First-principles data

Q: What does PBEsol give for CrLi8 (I4/mmm)?
A: The magnetization M is 0.54 μ_B/atom.

Task: estimate the LDA (VWN) result for MgTiNi2 (Fm-3m) (at the lattice parameters of MgZrNi2).
Answer: magnetization M 0.00 μ_B/atom

Task: estimate the MS2 result for Cr2O (P-3m1) (on the lattice of V2O).
Answer: magnetization M 0.93 μ_B/atom

In experiments on VAu4 (I4/m), the saturation moment per atom is 0.2 μB (0 K, approximate value, ordered alloy).
Task: estimate the PBEsol+SOC result for VAu4 (I4/m) (remark: not the ground state).
Answer: magnetization M 0.38 μ_B/atom

Q: What does HISS give for FePtRhGe (F-43m) (remark: doubtful: the run may have ended in a false, metastable or unconverged electronic or spin state)?
A: The magnetization M is 1.10 μ_B/atom.

Task: estimate the HSE06 result for PdMn7 (Fm-3m) (ε_biax = -2% in the (001) plane) (remark: doubtful: the cells may be in different spin or electronic states, so their differences needn't come from the stated change).
Answer: magnetization M 1.19 μ_B/atom

Q: What does HSE06 give for paramontroseite vanadium dioxide?
A: The magnetization M is 0.33 μ_B/atom.

Q: What does SCAN give for ilmenite-type MnIrO3 (remark: not the ground state)?
A: The magnetization M is 0.00 μ_B/atom.

Q: What does HSE06+D3(BJ) give for WVS3Te (P3m1)?
A: The magnetization M is 0.18 μ_B/atom.

Task: estimate the r2SCAN-L result for Ni5Sn (Cmmm).
Answer: magnetization M 0.22 μ_B/atom

Q: What does PBEsol give for CoNiZnSn (I-4m2) (at the lattice parameters of CoNiZnGe)?
A: The magnetization M is 0.00 μ_B/atom.

Q: What does LDA give for NbMn4Cd (F-43m)?
A: The magnetization M is 0.15 μ_B/atom.

When MnB2 (P6/mmm) is measured, the saturation moment per atom is 0.19 μB (per Mn atom, corrected for Mn3B4 impurity).
Task: estimate the r2SCAN+rVV10 result for manganese diboride (P63/mmc).
Answer: magnetization M 0.61 μ_B/atom

Q: What does HSE06 give for MgZn5Y4Mn2 (I4mm)?
A: The magnetization M is 0.66 μ_B/atom.

Q: What does PBEsol give for TiCo7 (Fm-3m) (at the lattice parameters of TiRh7) (remark: doubtful)?
A: The magnetization M is 1.28 μ_B/atom.

Task: estimate the r2SCAN result for Y4NbV3Si4 (I-42m) (at the lattice parameters of Sc4NbV3Si4) (remark: doubtful: two programs disagree under PBEsol).
Answer: magnetization M 0.20 μ_B/atom